Relaxed structures from a DFT study of these cases:
- a 2-atom Mn cluster on bare RuAl(110)
- a single Mn adatom on bare RuAl(110)
- a 3-atom Mn cluster on bare RuAl(110)
- a 4-atom Mn cluster on bare RuAl(110)
- a 5-atom Mn cluster on bare RuAl(110)
- a 6-atom Mn cluster on bare RuAl(110)

They can include metastable forms and reference structures, such as a clean host or a free molecule. Learned potentials proposed many of the starting structures, and made any amorphous part.

A slab (Al32Mn6Ru32, net moment 20.4 μB), relaxed in r2SCAN+rVV10 with the first 32 atoms held:
70
Lattice="11.9071 0 0 -5.9535 8.4196 0 0 0 24.8" pbc="T T F"
Al 1.488 0 2
Al 4.465 0 2
Al 7.442 0 2
Al 10.419 0 2
Ru 0 2.105 2
Ru 2.977 2.105 2
Ru 5.954 2.105 2
Ru 8.93 2.105 2
Al -1.488 4.21 2
Al 1.488 4.21 2
Al 4.465 4.21 2
Al 7.442 4.21 2
Ru -2.977 6.315 2
Ru 0 6.315 2
Ru 2.977 6.315 2
Ru 5.954 6.315 2
Ru 0 0 4.105
Ru 2.977 0 4.105
Ru 5.954 0 4.105
Ru 8.93 0 4.105
Al -1.488 2.105 4.105
Al 1.488 2.105 4.105
Al 4.465 2.105 4.105
Al 7.442 2.105 4.105
Ru -2.977 4.21 4.105
Ru 0 4.21 4.105
Ru 2.977 4.21 4.105
Ru 5.954 4.21 4.105
Al -4.465 6.315 4.105
Al -1.488 6.315 4.105
Al 1.488 6.315 4.105
Al 4.465 6.315 4.105
Al 1.511 0.005 6.159
Al 4.442 0.005 6.159
Ru 0 2.105 6.225
Ru 2.977 2.116 6.224
Ru 5.954 2.105 6.225
Ru 8.93 2.094 6.224
Al -1.512 4.205 6.159
Al 1.48 4.211 6.194
Al 4.474 4.211 6.194
Al 7.465 4.205 6.159
Ru -2.977 6.315 6.186
Ru -0.031 6.315 6.184
Ru 2.977 6.315 6.223
Ru 5.985 6.315 6.184
Al 1.48 8.418 6.194
Al 4.474 8.418 6.194
Al 1.349 6.315 8.207
Al 4.605 6.315 8.207
Ru 0.087 0.033 8.315
Ru 2.977 0.01 8.285
Ru 5.866 0.032 8.315
Al 1.513 2.149 8.347
Al 4.441 2.15 8.347
Al 7.466 2.061 8.347
Al 10.395 2.061 8.347
Ru -0.087 4.178 8.315
Ru 6.041 4.178 8.315
Ru 8.93 4.2 8.285
Al -4.433 6.315 8.31
Al -1.521 6.314 8.31
Ru 2.977 4.28 8.395
Ru 2.977 8.35 8.395
Mn 2.977 6.315 10.161
Mn 1.337 4.393 10.346
Mn 4.617 4.393 10.346
Mn 1.337 8.236 10.346
Mn 4.617 8.236 10.346
Mn 2.977 6.315 12.444

A slab (Al32Mn6Ru32, net moment 18.2 μB), relaxed in RPBE with the first 32 atoms held:
70
Lattice="11.9071 0 0 -5.9535 8.4196 0 0 0 24.8" pbc="T T F"
Al 1.488 0 2
Al 4.465 0 2
Al 7.442 0 2
Al 10.419 0 2
Ru 0 2.105 2
Ru 2.977 2.105 2
Ru 5.954 2.105 2
Ru 8.93 2.105 2
Al -1.488 4.21 2
Al 1.488 4.21 2
Al 4.465 4.21 2
Al 7.442 4.21 2
Ru -2.977 6.315 2
Ru 0 6.315 2
Ru 2.977 6.315 2
Ru 5.954 6.315 2
Ru 0 0 4.105
Ru 2.977 0 4.105
Ru 5.954 0 4.105
Ru 8.93 0 4.105
Al -1.488 2.105 4.105
Al 1.488 2.105 4.105
Al 4.465 2.105 4.105
Al 7.442 2.105 4.105
Ru -2.977 4.21 4.105
Ru 0 4.21 4.105
Ru 2.977 4.21 4.105
Ru 5.954 4.21 4.105
Al -4.465 6.315 4.105
Al -1.488 6.315 4.105
Al 1.488 6.315 4.105
Al 4.465 6.315 4.105
Al 1.509 0.007 6.213
Al 4.445 0.007 6.213
Al -1.509 4.203 6.213
Al 1.478 4.212 6.247
Al 4.475 4.212 6.247
Al 7.463 4.203 6.213
Ru -2.977 6.315 6.231
Ru -0.029 6.315 6.235
Ru 5.983 6.315 6.235
Al 1.478 8.418 6.247
Al 4.475 8.418 6.247
Ru 0 2.105 6.28
Ru 2.977 2.123 6.274
Ru 5.954 2.105 6.28
Ru 8.93 2.087 6.274
Ru 2.977 6.315 6.273
Al 1.358 6.315 8.312
Al 4.595 6.315 8.312
Ru 0.074 0.03 8.424
Ru 2.977 0.01 8.375
Ru 5.879 0.03 8.424
Ru -0.074 4.18 8.424
Ru 6.028 4.18 8.424
Ru 8.93 4.2 8.375
Al -4.433 6.315 8.425
Al -1.52 6.315 8.425
Al 1.512 2.14 8.472
Al 4.442 2.141 8.472
Al 7.465 2.069 8.472
Al 10.395 2.07 8.472
Ru 2.977 4.26 8.5
Ru 2.977 8.369 8.5
Mn 2.977 6.315 10.285
Mn 1.349 4.46 10.458
Mn 4.605 4.46 10.458
Mn 1.349 8.169 10.458
Mn 4.605 8.169 10.458
Mn 2.977 6.315 12.516
